Bi3O4I (space group P4/mmm, No. 123) was studied in DD-RSH-CAM, where its theoretical Eg^dir equals 2.843 eV.

BaZn2O3 (space group Cmmm, No. 65) was studied in PBEsol, where its crystallographic density Dx equals 5.654 g/cm3, its nearest-neighbor distance averaged over all atoms equals 2.033 Å, its unit-cell edge length a equals 4.287 Å, its lattice parameter b equals 11.57 Å, its unit-cell edge length c equals 3.743 Å and its ⟨dNN⟩ (Zn site, 4-fold coordination) equals 2.026 Å.

BiSe2 (space group C2/m) (-0.75% biaxial strain in the (001) plane) was studied in r²SCAN+D3(BJ), where its harmonic mean of the directional hole effective masses equals 0.246 mₑ, its energy difference ΔE with respect to the unstrained lattice equals 1.058 meV per atom and its average in-plane stress (tensile positive) equals -0.778 GPa.

Sc2W2BC2 (space group P1, No. 1) ((001) in-plane biaxial strain of +0.8%) was studied in HSE06, where its V/N equals 13 Å3/atom.

Within TASK, MgNiSn2O6 (space group R3) (spins ferromagnetic) is found to have a largest local spin magnetic moment μ_spin of 1.712 μ_B.

Within GLLB-SC, Sr2AlNbO6 (space group Fm-3m, No. 225) (uniaxial [111] strain of +3.6%, laterally clamped) (remark: doubtful: the result may have an error that comes from the set-up or the analysis) is found to have a harmonic mean of the directional hole effective masses of 1.402 mₑ.

Within optB88-vdW, LaYZn2Ga2 (space group P-3m1, No. 164) (remark: doubtful: it includes the strain energy of another functional's geometry) is found to have a formation energy of -0.6 eV/atom.

Within HSE06, Pb2MgSe3 (space group Immm) is found to have a unit-cell edge length a of 4.144 Å, a lattice parameter b of 6.039 Å, a unit-cell edge length c of 12.70 Å, a crystallographic density Dx of 7.059 g/cm3, a nearest-neighbor distance averaged over all atoms of 2.868 Å and a shortest bond length from Se to its first coordination sphere of 2.765 Å.

Within SevenNet-0 (machine-learned potential), Co4Zn3Sn (space group I4/mmm, No. 139) is found to have a formation energy of 0.0 eV/atom.

Within HSE06, SrAuSe2 (space group C2/m, No. 12) is found to have a theoretical bandgap of 0.0 eV.

LiGaSnSe4 (space group I-4, No. 82) was studied in r2SCAN, where its V/N equals 27 Å3/atom.

HfTi2SnS8 (space group P3m1, No. 156) (pressure: 1 GPa) was studied in HSE06+D3, where its theoretical bandgap equals 1.1 eV.

Mn4Pt2CuAg (space group C222, No. 21) ((001) in-plane biaxial strain of +2%) was studied in PBEsol+DMFT, where its largest persistent d-electron local moment in the paramagnet equals 3.761 μ_B and its largest instantaneous d-electron local moment equals 3.880 μ_B.

ordered GaP0.875Sb0.125 (space group I-42m, No. 121) ((001) in-plane biaxial strain of -0.8%) was studied in PBEsol, where its theoretical bandgap equals 1.1 eV.

Within r2SCAN, In5AlP5Sb (space group Pmm2, No. 25) is found to have a V/N of 26 Å3/atom.

Within PET-MAD-S 1.6 (machine-learned potential), γ-TeO2 (space group P2_12_12_1, No. 19) (under uniaxial strain of -1% in the [001] direction) is found to have an energy difference ΔE with respect to the unstrained lattice of 0.229 meV per atom and a σ (uniaxial, tension positive) of -0.469 GPa.